Calculated properties

compound  symmetry  method  remark  E_f [eV/atom]  expt.
tetragonal AlFe2Mo  No. 139  optB86b-vdW  -  -0.24  -
orthorhombic PdPt2Se3  No. 36  PBEsol  doubtful: it includes the strain energy of another functional's geometry  -0.15  -
rhombohedral InSbSe3  No. 160  revPBE+D3(BJ)  doubtful: it includes the strain energy of another functional's geometry  -0.39  -
orthorhombic Ag2CuSn  No. 31  PBE+D3  doubtful: it includes the strain energy of another functional's geometry  -0.04  -
GaAl2As3  Imm2  PBE  doubtful: it includes the strain energy of another functional's geometry  -0.43  -
monoclinic technetium(IV) oxide  -  MACE-MPA-0 (machine-learned potential)  -  -1.57  formation enthalpy = -103.4 kcal/mol (298 K)
cubic C3Ge5  No. 215  PBE  doubtful: it includes the strain energy of another functional's geometry  0.60  -
Pb5S4Te  I4/m  SevenNet-l3i5 (machine-learned potential)  -  -0.49  -